First-principles data

LAK predicts that SnPb5Te6 (space group P-31m) has a ΔE_mix vs. P63/mmc PbTe and P63/mmc SnTe of 1.784 meV atom⁻¹.

LDA gives Sn2PbTe3 (space group P6_322, #182) (remark: doubtful: it includes the strain energy of another functional's geometry) a ΔE_mix vs. P63/mmc PbTe and P63/mmc SnTe of 4.078 meV atom⁻¹.